isolated Ag atom on unsupported graphene with a 21.8° tilt GB made up of five- and seven-membered rings by rev-vdW-DF2 on r2SCAN+rVV10 geometries (remark: the same calculation in r2SCAN+rVV10 missed its lab check) -> binding energy (at its deepest site, against the free atom, positive if bound) 0.28 eV, energy relative to the free atom (at the transition state for passing through) 7.16 eV, energy relative to an adatom on the pristine sheet (at its deepest site) -0.11 eV, energy relative to an adatom on the pristine sheet (at the transition state for passing through) 7.32 eV
one Re atom on substrate-free monolayer 1H-MoS2 with a Mo-centred vacancy including three of its first-shell S atoms (cut from the top face) by RPBE on r2SCAN+rVV10 geometries (remark: the same calculation in r2SCAN+rVV10 missed its lab check; a second code binds it more weakly) -> binding energy (at its deepest site, against the free atom, positive if bound) 7.51 eV
single Cu atom on freestanding GaSe monolayer with one Se vacancy in the top Se layer by rev-vdW-DF2 on r2SCAN+rVV10 geometries (remark: the same calculation in r2SCAN+rVV10 missed its lab check) -> binding energy (at its deepest site, against the free atom, positive if bound) 2.70 eV, energy relative to the free atom (at the transition state for passing through) -1.42 eV, energy relative to an adatom on the pristine sheet (at its deepest site) -1.73 eV, energy relative to an adatom on the pristine sheet (at the transition state for passing through) -0.44 eV
Ru in P6_3/mmc, no. 194, pair of substitutional titanium (replacing ruthenium) and interstitial carbon atoms, 96-site cell, d_pair = 2.07 Å, 4 host neighbors in common, CN(C–Ru) = 5 by DFT-r2SCAN (remark: not checked against measurements) -> binding energy (positive if they attract) 0.497 eV
lone ruthenium atom on a free-standing one-layer 1T-SnS2 membrane with one missing S atom in the top face by RPBE on r2SCAN+rVV10 geometries (remark: the same calculation in r2SCAN+rVV10 missed its lab check) -> binding energy (at its deepest site, against the free atom, positive if bound) 6.30 eV, energy relative to the free atom (at the transition state for passing through) -3.29 eV, energy relative to an adatom on the pristine sheet (at its deepest site) -1.86 eV, energy relative to an adatom on the pristine sheet (at the transition state for passing through) 1.15 eV
single Cr atom on freestanding InSe monolayer with one Se vacancy in the top Se layer by HSE06+rVV10 on r2SCAN+rVV10 geometries (remark: the same calculation in r2SCAN+rVV10 missed its lab check) -> binding energy (at its deepest site, against the free atom, positive if bound) 2.18 eV, energy relative to the free atom (at the transition state for passing through) -1.15 eV, energy relative to an adatom on the pristine sheet (at its deepest site) -0.92 eV, energy relative to an adatom on the pristine sheet (at the transition state for passing through) 0.10 eV
Cu in Fm-3m, no. 225, Si_Cu–F_Cu defect pair, 108-site cell, d_pair = 1.80 Å, site-to-site distance 2.53 Å, 4 host neighbors in common by DFT-r2SCAN (remark: this method missed its lab check on indium's pairs in Cu and Ag) -> binding energy (positive if they attract) -0.105 eV
one Au atom on free-standing monolayer 1H-MoSe2 with two neighbouring empty Se columns by rev-vdW-DF2 on r2SCAN+rVV10 geometries (remark: the same calculation in r2SCAN+rVV10 missed its lab check) -> binding energy (at its deepest site, against the free atom, positive if bound) 3.01 eV, energy relative to the free atom (at the transition state for passing through) -0.93 eV, energy relative to an adatom on the pristine sheet (at its deepest site) -2.07 eV, energy relative to an adatom on the pristine sheet (at the transition state for passing through) 0.01 eV
lone nickel atom on a free-standing one-layer 1T-ZrS2 membrane with two S vacancies, one in each face and as near each other as possible by HSE06+rVV10 on r2SCAN+rVV10 geometries (remark: the same calculation in r2SCAN+rVV10 missed its lab check; the empty opening is metastable) -> binding energy (at its deepest site, against the free atom, positive if bound) 4.10 eV, energy relative to the free atom (at the transition state for passing through) -2.58 eV, energy relative to an adatom on the pristine sheet (at its deepest site) -0.52 eV, energy relative to an adatom on the pristine sheet (at the transition state for passing through) 1.00 eV
one Rh atom on free-standing monolayer 1T-TiS2 with one S vacancy in the upper face by RPBE on r2SCAN+rVV10 geometries (remark: the same calculation in r2SCAN+rVV10 missed its lab check) -> binding energy (at its deepest site, against the free atom, positive if bound) 4.27 eV, energy relative to the free atom (at the transition state for passing through) -2.72 eV, energy relative to an adatom on the pristine sheet (at its deepest site) -0.17 eV, energy relative to an adatom on the pristine sheet (at the transition state for passing through) 1.37 eV
single Ru atom on suspended 1H-MoS2 monolayer with a 21.8° 5-7 tilt grain boundary having S-S bonds by HSE06+rVV10 on r2SCAN+rVV10 geometries (remark: the same calculation in r2SCAN+rVV10 missed its lab check) -> binding energy (at its deepest site, against the free atom, positive if bound) 6.89 eV, energy relative to the free atom (at the transition state for passing through) -5.14 eV, energy relative to an adatom on the pristine sheet (at its deepest site) -4.39 eV, energy relative to an adatom on the pristine sheet (at the transition state for passing through) -2.65 eV
lone potassium atom on a free-standing one-layer 1H-WS2 membrane with one vacant S column (two S atoms missing) by RPBE on r2SCAN+rVV10 geometries (remark: the same calculation in r2SCAN+rVV10 missed its lab check) -> binding energy (at its deepest site, against the free atom, positive if bound) 1.93 eV, energy relative to the free atom (at the transition state for passing through) 7.84 eV, energy relative to an adatom on the pristine sheet (at its deepest site) -1.18 eV, energy relative to an adatom on the pristine sheet (at the transition state for passing through) 8.58 eV